First-principles data

The ligand transfer Cl* + SiI(CH3)3 → I* + SiCl(CH3)3, which hands I to a top Cu atom (originally bonded to 3 Cl) on (110) facet of CuCl (1.60 nm² supercell) was studied in r2SCAN+rVV10 (remark: the whole slab distorted, so it may not be the real surface), where its length of the new I-Cu bond in the product equals 2.55 Å.